Measurements on SnO2 (P42/mnm) find an electron affinity of 4.8 eV.
Q: What does DFT (r2SCAN) give for a tetragonal rutile tin(IV) oxide(001) slab (4.9 Å slab)?
A: The electron affinity is 5.75 eV.